GaCCl6F (P-1), element: F | the Bethe-Salpeter equation for an X-ray absorption spectrum (on r2SCAN's bands) | BSE absorption cross-section at the first F K-edge peak 1.53 Mb
alpha-F₂Kr | the Bethe-Salpeter equation for an X-ray absorption spectrum (on r2SCAN's bands) | BSE absorption cross-section at the first F K-edge peak 3.31 Mb
F₃N (#2) | the Bethe-Salpeter equation for an X-ray absorption spectrum (on r2SCAN's bands) (remark: at one of F's 3 sites) | BSE absorption cross-section at the first F K-edge peak 4.82 Mb
alpha-CF₄ (#15) | the Bethe-Salpeter equation for an X-ray absorption spectrum (on r2SCAN's bands) (remark: at one of F's 2 sites) | BSE absorption cross-section at the first F K-edge peak 3.77 Mb